Relaxed structures from a DFT study of an O vacancy near the interface of GeO2 on Ge(001)

They can include metastable forms and reference structures, such as a clean host or a free molecule. Learned potentials proposed many of the starting structures, and made any amorphous part.

A periodic cell (Ge124H6O62, charge +1, net moment 1 μB), relaxed in r2SCAN:
192
Lattice="11.3532 0 0 0 11.3532 0 0.4811 -0.3806 28.5721" pbc="T T T"
O 5.027 4.825 0.107
H 4.388 9.257 0.053
O 5.803 0.554 0.59
O 3.175 2.833 0.823
O 8.584 8.233 0.795
H 11.156 5.43 1.012
Ge 7.22 1.368 1.3
Ge 2.039 7.429 1.26
Ge 9.771 9.476 1.302
Ge 1.975 1.655 1.417
Ge 4.297 4.032 1.508
Ge 10.191 4.358 1.513
Ge 3.877 9.161 1.471
Ge 7.461 7.108 1.653
Ge 0.214 8.398 2.647
Ge 8.622 11.2 2.648
Ge 0.194 2.758 2.749
Ge 2.958 5.646 2.745
Ge 3.068 11.18 2.684
Ge 5.933 2.791 2.831
Ge 5.748 8.36 2.856
Ge 8.76 5.595 3.019
Ge 4.502 1.259 4.142
Ge 10.09 1.271 4.083
Ge 1.541 9.886 4.135
Ge 1.569 4.204 4.182
Ge 7.204 9.868 4.159
Ge 7.278 4.175 4.312
Ge 4.415 6.914 4.275
Ge 10.235 7.051 4.252
Ge 3.042 2.735 5.533
Ge 8.731 2.699 5.606
Ge 2.979 8.434 5.581
Ge 8.699 8.468 5.566
Ge 0.136 11.264 5.589
Ge 0.225 5.596 5.684
Ge 5.835 5.557 5.718
Ge 5.872 11.265 5.657
Ge 1.592 1.345 6.965
Ge 10.129 4.152 7.027
Ge 7.298 7.042 7.01
Ge 4.422 9.834 7.012
Ge 10.088 9.857 7.039
Ge 7.304 1.319 7.054
Ge 4.416 4.113 7.066
Ge 1.628 7.017 7.072
Ge 3.005 -0.074 8.404
Ge 0.21 2.75 8.447
Ge 8.703 5.601 8.42
Ge 5.867 8.439 8.449
Ge 8.701 -0.087 8.501
Ge 5.871 2.727 8.473
Ge 3.033 5.58 8.494
Ge 0.167 8.427 8.457
Ge 7.29 4.199 9.836
Ge 1.614 9.853 9.829
Ge 4.417 1.316 9.856
Ge 10.151 1.338 9.879
Ge 1.601 4.16 9.904
Ge 4.479 7.009 9.88
Ge 10.105 6.998 9.874
Ge 7.257 9.857 9.905
Ge 8.731 2.813 11.25
Ge 0.227 -0.103 11.281
Ge 5.799 -0.082 11.318
Ge 3.045 2.741 11.325
Ge 5.88 5.574 11.304
Ge 11.529 5.591 11.317
Ge 8.683 8.414 11.309
Ge 3.051 8.463 11.266
Ge 7.23 1.446 12.593
Ge 1.654 1.273 12.726
Ge 4.46 4.18 12.746
Ge 1.65 7.031 12.657
Ge 7.257 6.997 12.736
Ge 10.159 9.831 12.672
Ge 10.121 4.175 12.757
Ge 4.397 9.859 12.788
Ge 8.66 -0.001 13.882
Ge 0.246 2.703 14.103
Ge 3.033 5.628 14.132
Ge 0.271 8.416 14.117
Ge 5.891 2.786 14.194
Ge 8.696 5.624 14.183
Ge 5.796 8.383 14.17
Ge 3.016 -0.079 14.309
Ge 7.333 9.897 15.283
Ge 10.076 1.278 15.381
Ge 1.666 4.14 15.495
Ge 10.234 6.975 15.532
Ge 4.567 1.31 15.671
Ge 7.258 4.266 15.656
Ge 4.338 7.033 15.696
Ge 1.548 9.815 15.734
Ge 9.18 8.938 16.513
Ge 10.86 10.779 16.74
Ge 8.959 2.921 16.796
Ge 6.051 -0.218 16.901
Ge 3.38 3.086 16.947
Ge 11.391 5.278 16.903
Ge 5.712 5.571 17.155
O 10.144 4.102 17.336
Ge 2.924 8.422 17.266
O 4.482 4.336 17.595
H 6.942 0.593 17.836
O 8.371 8.668 18.075
H 0.648 5.632 18.235
O 8.463 2.159 18.318
Ge 4.717 9.685 18.329
O 10.677 0.108 18.374
O 2.529 2.429 18.35
O 2.093 7.453 18.57
O 3.998 11.014 19.245
O 10.677 7.411 19.289
Ge 6.305 6.948 19.404
O 5.576 8.565 19.404
O 6.667 3.851 19.524
Ge 9.134 8.222 19.589
O 1.004 9.718 19.688
Ge 8.187 2.988 19.824
Ge 0.93 7.975 19.79
Ge 10.922 10.701 19.924
Ge 2.512 2.846 20.049
O 9.535 4.012 20.211
O 7.907 7.154 20.201
O 1.007 3.646 20.371
O 3.76 4.006 20.378
O 9.576 9.688 20.465
Ge 5.425 4.335 20.703
O 5.505 6.072 20.735
Ge 3.91 0.163 20.903
O 11.293 0.662 20.969
O 2.682 1.393 20.997
O 7.974 1.852 21.13
O 5.497 0.737 21.34
Ge 10.897 3.858 21.294
O 1.241 7.556 21.457
O 3.489 10.139 21.869
Ge 6.527 1.896 22.122
O 10.899 5.4 22.062
O 5.892 3.533 22.19
O 10.641 2.731 22.595
O 5.686 8.373 22.569
Ge 11.121 1.056 22.658
Ge 0.429 6.7 22.766
Ge 4.415 9.446 23.169
O 9.918 -0.01 23.278
O 3.338 2.718 23.502
O 10.456 7.537 23.598
O 1.178 0.909 23.686
O 6.962 1.485 23.741
O 7.714 6.409 23.698
Ge 6.12 7.152 23.774
H 3.856 3.448 23.862
O 4.679 6.107 23.947
O 1.707 6.212 23.863
O 3.217 8.587 24.105
O 4.996 10.792 24.127
Ge 2.054 2.16 24.542
Ge 3.188 6.895 24.533
Ge 9.248 6.712 24.598
Ge 6.521 0.069 24.655
O 7.876 10.311 24.698
Ge 9.475 -0.31 24.947
O 1.008 3.518 24.866
O 10.053 5.233 25.092
O 6.013 8.209 25.181
O 10.498 9.766 25.537
H 9.462 0.922 25.825
O 2.798 1.449 25.957
Ge 11.249 4.286 25.954
O 8.742 7.625 26.022
O 6.358 0.677 26.291
O 3.083 6.673 26.268
Ge 7.099 8.018 26.521
O 1.723 10.124 26.513
O 10.386 2.986 26.771
O 11.785 7.695 26.916
Ge 11.523 9.416 26.878
Ge 2.648 0.129 27.07
O 0.861 5.073 27.198
O 6.401 6.617 27.294
Ge 1.73 6.601 27.402
O 6.908 9.456 27.503
O 4.181 10.771 27.529
O 8.139 4.361 27.639
Ge 5.925 10.93 27.564
Ge 9.368 3.222 28.189
Ge 6.967 5.413 28.43
O 10.802 9.913 28.402
O 1.768 0.686 28.48
O 8.603 1.656 28.501

A periodic cell (Ge124H6O62, charge -1, net moment 1 μB), relaxed in r2SCAN:
192
Lattice="11.3532 0 0 0 11.3532 0 0.4811 -0.3806 28.5721" pbc="T T T"
O 1.341 0.926 0.001
O 4.967 4.838 0.131
H 4.332 9.356 0.133
O 5.756 0.531 0.526
O 3.132 2.822 0.828
O 8.562 8.22 0.78
H 11.101 5.402 0.994
Ge 7.156 1.338 1.312
Ge 2.016 7.44 1.287
Ge 9.763 9.438 1.342
Ge 1.969 1.637 1.498
Ge 4.235 4.032 1.541
Ge 10.147 4.344 1.545
Ge 3.835 9.177 1.556
Ge 7.427 7.121 1.671
Ge 0.178 8.362 2.697
Ge 8.574 11.17 2.651
Ge 0.149 2.737 2.771
Ge 5.869 2.767 2.841
Ge 2.896 5.634 2.78
Ge 3.045 11.183 2.768
Ge 5.72 8.36 2.885
Ge 8.706 5.586 3.032
Ge 10.033 1.246 4.103
Ge 4.457 1.257 4.214
Ge 1.52 4.18 4.223
Ge 7.172 9.846 4.203
Ge 1.489 9.869 4.178
Ge 7.224 4.149 4.323
Ge 4.373 6.895 4.294
Ge 10.176 7.03 4.297
Ge 2.983 2.715 5.575
Ge 8.671 2.674 5.614
Ge 2.928 8.407 5.597
Ge 8.643 8.442 5.607
Ge 11.429 11.247 5.613
Ge 5.786 5.529 5.728
Ge 0.161 5.564 5.712
Ge 5.828 11.241 5.691
Ge 1.523 1.319 7.004
Ge 7.229 7.008 7.045
Ge 4.361 9.806 7.041
Ge 7.251 1.302 7.088
Ge 4.361 4.095 7.094
Ge 10.056 4.121 7.056
Ge 1.569 6.993 7.096
Ge 10.033 9.837 7.073
Ge 2.931 -0.111 8.423
Ge 8.623 5.563 8.442
Ge 8.638 -0.112 8.52
Ge 5.805 2.701 8.493
Ge 11.484 2.719 8.468
Ge 2.971 5.554 8.504
Ge 5.79 8.396 8.471
Ge 11.461 8.399 8.474
Ge 4.343 1.283 9.873
Ge 10.07 1.314 9.916
Ge 1.528 4.133 9.909
Ge 7.21 4.165 9.88
Ge 4.398 6.969 9.917
Ge 10.028 6.965 9.884
Ge 1.547 9.817 9.867
Ge 7.188 9.819 9.914
Ge 5.722 -0.134 11.31
Ge 11.495 -0.137 11.294
Ge 2.961 2.71 11.317
Ge 8.643 2.776 11.292
Ge 5.789 5.533 11.341
Ge 11.45 5.556 11.304
Ge 2.966 8.41 11.299
Ge 8.597 8.37 11.312
Ge 7.12 1.388 12.617
Ge 1.569 1.248 12.732
Ge 1.532 6.984 12.685
Ge 10.063 9.792 12.684
Ge 4.342 4.134 12.776
Ge 10.051 4.163 12.769
Ge 7.183 6.958 12.765
Ge 4.346 9.79 12.796
Ge 8.558 -0.06 13.893
Ge 11.508 2.679 14.1
Ge 11.501 8.37 14.136
Ge 2.929 -0.162 14.249
Ge 5.778 2.731 14.194
Ge 2.916 5.602 14.152
Ge 8.609 5.575 14.198
Ge 5.709 8.315 14.218
Ge 7.265 9.836 15.342
Ge 9.966 1.258 15.361
Ge 1.541 4.11 15.536
Ge 4.409 1.213 15.638
Ge 7.066 4.284 15.612
Ge 10.101 6.978 15.597
Ge 4.325 6.865 15.739
Ge 1.485 9.761 15.706
Ge 8.767 2.913 16.689
Ge 9.107 8.963 16.658
Ge 10.859 10.819 16.724
Ge 3.237 2.963 16.92
Ge 11.238 5.25 16.92
Ge 5.95 11.118 16.894
Ge 2.874 8.325 17.218
O 9.909 4.134 17.255
O 4.59 3.964 17.384
Ge 5.654 5.458 17.357
H 6.787 0.618 17.846
O 11.029 0.336 18.298
O 8.367 2.168 18.286
H 0.393 5.556 18.315
O 8.283 8.759 18.264
Ge 4.554 9.751 18.357
O 2.465 2.582 18.502
O 1.961 7.366 18.513
O 3.902 -0.183 19.234
O 10.548 7.573 19.486
O 1.149 9.707 19.611
O 7.176 4.266 19.686
O 5.302 8.757 19.708
Ge 8.473 3.053 19.769
Ge 0.898 7.986 19.762
Ge 9.165 8.633 19.751
Ge 11.257 10.916 19.829
O 10.068 3.716 19.997
Ge 2.854 3.144 20.096
O 4.129 4.362 20.113
O 9.769 10.148 20.383
Ge 5.761 4.542 20.687
O 1.481 3.958 20.8
Ge 6.252 7.844 20.78
Ge 4.108 0.317 20.873
O 7.976 8.02 20.886
O 0.516 0.718 20.962
O 3.253 1.798 21.148
O 8.175 1.98 21.127
O 5.794 0.586 21.3
Ge 11.177 3.845 21.331
O 5.863 6.209 21.26
O 1.227 7.566 21.434
O 3.576 10.305 21.849
Ge 6.684 1.914 22.029
O 5.924 3.487 22.072
O 10.827 5.38 22.06
O 5.736 8.394 22.502
Ge 11.49 1.054 22.637
O 10.836 2.668 22.57
Ge 0.386 6.699 22.713
O 10.352 -0.119 23.202
Ge 4.42 9.562 23.16
O 7.717 6.321 23.647
O 10.423 7.537 23.566
O 1.558 1.002 23.652
O 7.006 1.586 23.701
O 3.522 2.998 23.795
O 1.682 6.226 23.796
Ge 6.122 7.016 23.757
O 4.635 6.089 23.873
O 3.272 8.582 23.994
O 5.116 10.8 24.135
H 4.046 3.632 24.297
O 8.007 10.413 24.431
Ge 3.147 6.894 24.487
Ge 6.65 0.142 24.602
Ge 9.25 6.673 24.57
Ge 2.193 2.285 24.664
Ge 9.615 -0.264 24.794
O 0.928 3.463 24.869
O 10.019 5.179 25.028
O 6.052 8.18 25.06
H 9.567 1.05 25.548
O 10.364 9.779 25.636
Ge 11.19 4.257 25.964
O 8.71 7.577 25.974
O 2.82 1.587 26.134
O 3.076 6.643 26.198
O 6.487 0.659 26.256
O 1.626 10.299 26.378
Ge 7.07 7.964 26.479
O 0.501 7.737 26.693
O 10.309 2.977 26.783
Ge 11.53 9.436 26.864
Ge 2.654 0.148 27.1
O 0.795 5.099 27.151
O 6.359 6.566 27.221
O 4.206 10.707 27.299
Ge 1.708 6.614 27.375
O 6.904 9.436 27.389
Ge 5.931 10.913 27.5
O 8.076 4.348 27.658
Ge 9.31 3.215 28.228
O 10.902 9.829 28.447
O 8.549 1.643 28.517
Ge 6.912 5.416 28.452

A periodic cell (Ge124H6O62, charge -2), relaxed in r2SCAN:
192
Lattice="11.3532 0 0 0 11.3532 0 0.4811 -0.3806 28.5721" pbc="T T T"
H 4.284 9.268 0.034
O 4.934 4.845 0.076
O 5.91 0.328 0.57
O 8.532 8.235 0.748
O 3.107 2.807 0.799
H 11.09 5.423 0.996
Ge 7.216 1.305 1.295
Ge 2.016 7.406 1.284
Ge 9.733 9.461 1.269
Ge 1.92 1.64 1.458
Ge 4.236 4.012 1.48
Ge 10.129 4.356 1.518
Ge 3.815 9.166 1.469
Ge 7.382 7.114 1.573
Ge 0.15 8.37 2.616
Ge 2.91 5.607 2.744
Ge 2.997 11.164 2.707
Ge 8.598 11.166 2.652
Ge 5.869 2.745 2.766
Ge 0.125 2.751 2.752
Ge 5.687 8.346 2.825
Ge 8.655 5.596 2.974
Ge 4.437 1.25 4.136
Ge 10.028 1.255 4.09
Ge 7.141 9.847 4.148
Ge 1.457 9.856 4.128
Ge 1.497 4.193 4.189
Ge 10.139 7.039 4.226
Ge 7.19 4.144 4.266
Ge 4.352 6.9 4.257
Ge 2.961 2.711 5.522
Ge 8.635 2.68 5.576
Ge 2.896 8.405 5.559
Ge 8.613 8.444 5.556
Ge 5.794 11.247 5.63
Ge 11.41 11.236 5.582
Ge 5.755 5.521 5.682
Ge 0.121 5.582 5.659
Ge 1.505 1.318 6.957
Ge 7.208 1.306 7.042
Ge 10.019 4.134 7.004
Ge 7.2 7.007 6.992
Ge 4.328 9.821 6.984
Ge 9.995 9.839 7.035
Ge 4.325 4.1 7.051
Ge 1.525 7.002 7.056
Ge 11.448 2.727 8.406
Ge 8.59 5.567 8.404
Ge 5.758 8.416 8.404
Ge 11.417 8.402 8.446
Ge 2.9 11.239 8.384
Ge 8.594 -0.106 8.479
Ge 5.764 2.706 8.455
Ge 2.924 5.56 8.465
Ge 4.301 1.286 9.83
Ge 7.17 4.176 9.842
Ge 4.354 7.012 9.85
Ge 1.502 9.828 9.838
Ge 10.036 1.328 9.858
Ge 1.475 4.137 9.865
Ge 9.984 6.971 9.858
Ge 7.149 9.816 9.873
Ge 8.614 2.782 11.245
Ge 5.683 -0.129 11.261
Ge 11.436 -0.125 11.256
Ge 2.894 2.702 11.263
Ge 5.744 5.586 11.264
Ge 11.404 5.559 11.281
Ge 2.922 8.424 11.275
Ge 8.556 8.379 11.287
Ge 7.107 1.376 12.556
Ge 4.275 4.184 12.64
Ge 1.496 1.26 12.707
Ge 1.481 6.994 12.671
Ge 7.124 6.982 12.743
Ge 10.013 9.808 12.662
Ge 9.991 4.177 12.753
Ge 4.288 9.84 12.769
Ge 8.488 -0.084 13.901
Ge 5.742 2.816 13.995
Ge 11.429 2.678 14.095
Ge 2.857 5.556 14.106
Ge 11.482 8.429 14.12
Ge 2.878 -0.099 14.245
Ge 8.547 5.594 14.192
Ge 5.655 8.363 14.18
Ge 9.903 1.238 15.371
Ge 7.142 9.893 15.393
Ge 4.459 1.37 15.46
Ge 6.987 4.242 15.544
Ge 1.466 4.093 15.55
Ge 4.327 6.804 15.625
Ge 10.048 7.032 15.567
Ge 1.487 9.767 15.753
Ge 8.651 2.873 16.686
Ge 9.02 8.992 16.677
Ge 10.82 10.799 16.725
Ge 5.77 -0.119 16.853
Ge 3.264 3.015 16.886
Ge 11.129 5.255 16.893
O 9.735 4.191 17.128
Ge 2.757 8.038 17.13
Ge 5.675 5.513 17.306
O 4.315 4.299 17.433
H 6.743 0.818 17.582
Ge 3.609 10.728 18.07
O 3.834 8.91 18.197
O 10.987 0.286 18.319
O 8.295 2.251 18.343
H 11.56 5.444 18.326
O 8.3 8.731 18.303
O 1.752 7.137 18.383
O 2.74 2.454 18.526
O 1.118 9.566 19.485
O 4.596 -0.219 19.557
O 10.492 7.454 19.558
Ge 0.854 7.849 19.708
Ge 8.532 3.104 19.829
Ge 9.127 8.545 19.832
Ge 11.269 10.798 19.811
O 10.177 3.684 19.949
O 7.272 4.349 19.913
Ge 3.042 3.126 20.104
O 4.351 4.303 20.265
O 9.804 10.061 20.423
Ge 6.136 7.871 20.497
O 1.608 3.971 20.658
O 7.917 7.988 20.928
O 0.64 0.532 20.956
Ge 5.91 4.532 21.006
Ge 4.295 0.364 21.125
O 3.321 1.806 21.22
O 8.294 2.014 21.193
Ge 11.329 3.817 21.254
O 1.271 7.497 21.389
O 6.012 6.183 21.62
O 5.91 0.608 21.778
O 10.961 5.288 22.089
O 3.627 10.442 22.123
Ge 6.92 1.929 22.261
O 6.11 3.472 22.373
O 5.661 8.419 22.438
O 11.027 2.617 22.477
Ge 11.566 0.968 22.589
Ge 0.436 6.68 22.706
O 10.327 -0.1 23.161
Ge 4.546 9.544 23.297
Ge 6.116 6.872 23.429
O 10.419 7.483 23.494
O 1.543 0.922 23.725
O 7.751 6.178 23.667
O 3.578 2.916 23.828
O 7.373 1.535 23.892
O 4.575 6.03 23.876
O 1.681 6.314 23.891
H 3.868 3.79 24.12
O 3.315 8.633 24.128
O 5.264 10.728 24.365
Ge 9.247 6.634 24.517
Ge 3.201 6.934 24.529
O 8.133 10.317 24.596
Ge 6.809 0.098 24.708
Ge 2.207 2.247 24.655
O 6.071 8.021 24.84
Ge 9.757 11 24.802
O 1.002 3.488 24.872
O 10.109 5.221 25.102
O 10.66 9.669 25.464
H 9.795 0.899 25.657
O 8.722 7.58 25.912
Ge 11.275 4.272 25.981
O 2.791 1.529 26.135
O 3.106 6.702 26.266
Ge 7.026 7.879 26.276
O 6.621 0.641 26.364
O 1.791 10.089 26.556
O 10.386 2.988 26.794
Ge 11.58 9.378 26.892
O 0.462 7.659 26.986
Ge 2.669 0.121 27.131
O 6.35 6.478 27.075
O 0.931 5.036 27.202
O 6.766 9.289 27.279
Ge 1.78 6.574 27.433
O 4.245 10.827 27.489
Ge 5.987 10.85 27.51
O 8.058 4.277 27.631
Ge 9.333 3.197 28.197
Ge 6.891 5.397 28.341
O 10.754 9.9 28.351
O 1.743 0.576 28.544
O 8.617 1.608 28.509

A periodic cell (Ge124H6O62, charge +2), relaxed in r2SCAN:
192
Lattice="11.3532 0 0 0 11.3532 0 0.4811 -0.3806 28.5721" pbc="T T T"
H 4.396 9.248 0.039
O 5.03 4.821 0.101
O 5.808 0.543 0.589
O 3.177 2.831 0.825
O 8.587 8.232 0.793
H 11.163 5.427 1.004
Ge 2.039 7.422 1.24
Ge 7.221 1.366 1.284
Ge 9.775 9.475 1.288
Ge 1.974 1.65 1.405
Ge 4.3 4.03 1.498
Ge 10.191 4.356 1.493
Ge 3.88 9.153 1.455
Ge 7.463 7.102 1.635
Ge 0.22 8.392 2.641
Ge 8.627 11.201 2.644
Ge 0.191 2.758 2.739
Ge 2.956 5.649 2.741
Ge 3.072 11.172 2.675
Ge 5.936 2.785 2.828
Ge 5.751 8.357 2.846
Ge 8.763 5.59 3.008
Ge 4.504 1.253 4.128
Ge 10.094 1.27 4.075
Ge 1.543 9.883 4.124
Ge 7.206 9.866 4.144
Ge 1.57 4.2 4.167
Ge 10.235 7.046 4.237
Ge 7.281 4.173 4.302
Ge 4.42 6.912 4.264
Ge 3.043 2.732 5.53
Ge 8.735 2.696 5.605
Ge 2.981 8.432 5.579
Ge 8.7 8.464 5.563
Ge 0.139 11.261 5.586
Ge 0.228 5.595 5.68
Ge 5.838 5.555 5.715
Ge 5.873 11.26 5.654
Ge 1.594 1.341 6.957
Ge 7.305 1.316 7.045
Ge 10.134 4.151 7.018
Ge 7.3 7.038 7.003
Ge 4.425 9.831 7.004
Ge 10.089 9.855 7.029
Ge 4.418 4.111 7.058
Ge 1.63 7.015 7.064
Ge 3.006 -0.076 8.406
Ge 0.213 2.746 8.45
Ge 8.706 5.6 8.422
Ge 8.703 -0.091 8.503
Ge 5.871 2.725 8.475
Ge 3.035 5.576 8.495
Ge 0.168 8.427 8.459
Ge 5.87 8.435 8.45
Ge 7.291 4.197 9.832
Ge 1.615 9.852 9.826
Ge 4.418 1.314 9.854
Ge 10.152 1.335 9.875
Ge 1.603 4.157 9.901
Ge 4.478 7.009 9.876
Ge 10.108 6.997 9.87
Ge 7.258 9.854 9.902
Ge 0.228 -0.104 11.288
Ge 5.801 -0.083 11.324
Ge 3.046 2.738 11.334
Ge 8.73 2.811 11.257
Ge 5.883 5.575 11.309
Ge 11.533 5.59 11.323
Ge 8.685 8.413 11.316
Ge 3.051 8.462 11.274
Ge 7.231 1.442 12.597
Ge 1.656 1.27 12.73
Ge 4.464 4.179 12.746
Ge 1.652 7.028 12.659
Ge 7.258 7 12.737
Ge 10.163 9.825 12.675
Ge 10.122 4.175 12.756
Ge 4.398 9.86 12.788
Ge 8.662 -0.005 13.894
Ge 0.247 2.705 14.115
Ge 3.039 5.628 14.144
Ge 0.276 8.413 14.128
Ge 5.894 2.785 14.205
Ge 8.697 5.623 14.193
Ge 5.796 8.384 14.181
Ge 3.017 -0.08 14.322
Ge 7.328 9.899 15.292
Ge 10.078 1.279 15.385
Ge 1.666 4.145 15.5
Ge 10.233 6.977 15.538
Ge 4.568 1.31 15.676
Ge 7.254 4.273 15.66
Ge 4.341 7.035 15.704
Ge 1.55 9.814 15.74
Ge 9.176 8.938 16.526
Ge 8.954 2.92 16.805
Ge 10.859 10.783 16.753
Ge 6.049 -0.216 16.916
Ge 11.39 5.28 16.922
Ge 3.38 3.09 16.961
Ge 5.719 5.579 17.181
O 10.145 4.098 17.329
Ge 2.925 8.422 17.282
O 4.483 4.343 17.592
H 6.946 0.602 17.842
O 8.369 8.654 18.082
O 8.45 2.166 18.323
H 0.644 5.619 18.259
Ge 4.714 9.691 18.348
O 10.676 0.115 18.38
O 2.532 2.43 18.358
O 2.086 7.445 18.566
O 10.676 7.405 19.289
O 3.995 11.024 19.251
Ge 6.304 6.956 19.433
O 5.58 8.572 19.417
O 6.668 3.868 19.532
Ge 9.137 8.219 19.6
O 1.001 9.714 19.669
Ge 8.185 2.999 19.834
Ge 0.928 7.973 19.793
Ge 10.926 10.702 19.93
Ge 2.512 2.853 20.059
O 9.541 4.015 20.203
O 7.908 7.155 20.216
O 1.006 3.654 20.364
O 3.763 4.016 20.37
O 9.579 9.689 20.465
Ge 5.424 4.339 20.717
O 5.501 6.078 20.754
Ge 3.91 0.172 20.912
O 11.305 0.66 20.971
O 2.682 1.401 21.004
O 7.974 1.861 21.135
O 5.5 0.743 21.337
Ge 10.899 3.862 21.294
O 1.242 7.562 21.459
O 3.487 10.143 21.869
Ge 6.528 1.898 22.128
O 10.898 5.406 22.057
O 5.89 3.535 22.2
O 10.644 2.732 22.592
O 5.685 8.377 22.562
Ge 11.123 1.057 22.659
Ge 0.428 6.703 22.767
Ge 4.414 9.447 23.169
O 9.918 -0.01 23.272
O 3.346 2.713 23.5
O 10.454 7.54 23.596
O 1.179 0.908 23.689
O 6.966 1.485 23.745
O 7.712 6.409 23.689
Ge 6.119 7.153 23.764
H 3.867 3.44 23.863
O 4.679 6.106 23.939
O 1.704 6.213 23.865
O 3.216 8.587 24.103
O 4.994 10.795 24.126
Ge 2.06 2.159 24.538
Ge 3.189 6.895 24.525
Ge 9.245 6.711 24.59
Ge 6.521 0.068 24.654
O 7.875 10.31 24.699
Ge 9.474 -0.309 24.94
O 1.018 3.522 24.857
O 10.052 5.232 25.084
O 6.01 8.209 25.172
O 10.495 9.764 25.532
H 9.464 0.922 25.819
Ge 11.251 4.284 25.939
O 2.8 1.452 25.958
O 8.739 7.617 26.02
O 6.356 0.676 26.291
O 3.083 6.673 26.263
Ge 7.097 8.017 26.509
O 1.727 10.118 26.509
O 10.391 2.981 26.757
O 11.778 7.695 26.925
Ge 11.524 9.418 26.868
Ge 2.649 0.126 27.061
O 0.854 5.071 27.193
O 6.392 6.619 27.288
Ge 1.725 6.596 27.384
O 6.903 9.449 27.502
O 4.179 10.774 27.543
O 8.137 4.356 27.624
Ge 5.924 10.925 27.558
Ge 9.369 3.219 28.167
Ge 6.967 5.411 28.409
O 10.805 9.916 28.397
O 1.767 0.682 28.475
O 8.605 1.653 28.492
